We ran HSE06 on a substitutional Sb impurity at the Te site (Sb_Te) (site 2 of 5) in Mo3 Se3 Te5 W1 [P1] (site fraction 1/10) and found that its computed width of the largest electronic gap close to EF is 0.669 eV and its computed energy of the lowest unoccupied state relative to the highest occupied state is 0.000 eV. When a neutral Se-site vacancy (V_Se) (site 6 of 9) in Pt5 Se9 Te1 [P3m1] (60-atom cell, μi = μi(pure element)) is calculated with rVV10, the formation energy E_f is 1.78 eV.